First-principles data

| formula | case | functional | remark | ΔEB(O 1s, initial state) with respect to the pristine-film O average [eV] | defect-induced initial-state shift in the O 1s binding energy of the same atom [eV] |
|---|---|---|---|---|---|
| amorphous InGaZnO4 of low density (5.53 g/cm³) | O atom (bonded to 3 In and 1 Zn; 2.37 Å from the defect) at an O vacancy holding one H (charge +1; as H on metal; the missing O was bonded to 3 In and 1 Ga; nearest metals Ga at 1.9 Å, In at 2.3 Å, In at 2.4 Å, In at 2.5 Å and In at 3.0 Å) | r²SCAN | not checked against measurements; a learned potential made the glass; without the cell's charged background, about 0.2 eV higher per unit of positive charge; with the core hole its sign may differ | 0.28 | 0.51 |
| a-InGaZnO (In:Ga:Zn = 1:3:2) | O atom (bonded to 1 In, 1 Ga and 1 Zn; 3.29 Å from the defect) at interstitial H (charge +1; as a hydroxyl; nearest metals Zn at 2.4 Å, Ga at 2.4 Å, In at 2.7 Å, Zn at 3.1 Å and In at 3.1 Å) | r²SCAN | not checked against measurements; a learned potential made the glass; without the cell's charged background, about 0.2 eV higher per unit of positive charge; with the core hole its sign may differ | 0.24 | 0.37 |
| a-InGaZnO (In:Ga:Zn = 3:1:2) | O atom (bonded to 4 In; 2.85 Å from the defect) at an O vacancy holding one H (charge +1; as H on metal; the missing O was bonded to 2 In, 1 Ga and 1 Zn; nearest metals Zn at 2.0 Å, In at 2.1 Å, Ga at 2.3 Å, In at 2.5 Å and Zn at 3.2 Å) | r²SCAN | not checked against measurements; a learned potential made the glass; without the cell's charged background, about 0.2 eV higher per unit of positive charge; with the core hole its sign may differ | 0.10 | 0.13 |
| a-InGaZnO (In:Ga:Zn = 2:1:1) | O atom (bonded to 2 In, 1 Ga and 1 Zn; 2.92 Å from the defect) at interstitial H (charge -1; as H on metal; nearest metals Ga at 1.8 Å, In at 2.0 Å, Zn at 2.5 Å, In at 3.1 Å and Ga at 3.2 Å) | r²SCAN | not checked against measurements; a learned potential made the glass; usually not the lowest form at this charge; without the cell's charged background, about 0.2 eV higher per unit of positive charge; with the core hole its sign may differ | 0.17 | -0.14 |